Computed values

At the optB88-vdW level, Ge1 S2 Se2 Si1 (C2, no. 5) (ordered C2 structure with 50% unlike-atom pairs) (remark: doubtful: it includes the strain energy of another functional's geometry) shows a formation energy of -0.42 eV/atom.
According to LDA, Ca1 Ge2 Mn2 (I4/mmm, no. 139) has a formation energy of -0.33 eV/atom.